Formula & Space group & Method & Net moment [μB per atom] \\
\hline
Ga2OF2 & C2/c & r²SCAN+rVV10 & 0.00 \\
LaAgNb4O12 & P2 & PBEsol & 0.00 \\
Nb6V7 & R-3m & PBE & 0.00 \\
RbBa4Bi3O & I4/mcm & r²SCAN+rVV10 & 0.00 \\
Pb2TeI2 & R-3m & vdW-DF3-opt2 & 0.00 \\
Cu2ZnGa & Pnma & r2SCAN & 0.00 \\
Tl3SbS3 & R3m & r²SCAN+rVV10 & 0.00 \\
LaMgPd2 & Fm-3m & r²SCAN+rVV10 & 0.00 \\